Computed values

Calculations on Rb2K2ZnP2 (#166) with r2SCAN meta-GGA yield an energy of formation of -0.50 eV per atom.
With DFT (PBEsol), we obtain for Pb3Hg2S5 (#139) a bulk modulus of 61 GPa.